Compound & Case & Theory & Remark & Result \\
\hline
S substituting for Si at the coincidence interface of B20 CoSi(001) with Ta-terminated WC-type TaN(0001) & one solute atom per 1.54 nm², matched at 8:21 surface cells, rotated by 0°, TaN strained by -0.5% and -1.5% & r2SCAN & not checked against measurements; an idealized interface, with no sites tried inside the TaN; the host has moments that may be an artifact; the interface was relaxed in a higher electronic state & minimum segregation energy over all sites, relative to a substitutional site in bulk CoSi (negative if bound) -1.91 eV \\
Co-site Si at the commensurate B20 CoSi(001)/TiN(111) heterointerface, N-terminated on the TiN side & one antisite atom per 1.15 nm², 6:15 coincidence of surface cells, 0° rotation, TiN strained by 1.5% and -2.4% & RPBE & not checked against measurements; an idealized interface, with no sites tried inside the TiN; the host has moments that may be an artifact; the interface was relaxed in a higher electronic state & minimum segregation energy over all sites, relative to a substitutional site in bulk CoSi (negative if bound) -2.92 eV \\
Cl-for-Si substitution at the B20 CoSi(001)//O-terminated α-quartz SiO$_2$(0001) coincidence interface & solute on the most open Si site, one per 1.54 nm², 8:7 cell match, 0° rotation, SiO$_2$ strain 2.9% and 1.8% & r2SCAN & not checked against measurements; an idealized interface, with no sites tried inside the SiO2; the partner has distorted; the host has moments that may be an artifact; the interface was relaxed in a higher electronic state; the solute relaxes over 1 Å off that site & energy change on moving the solute from a substitutional site in bulk CoSi to the segregation site -4.95 eV \\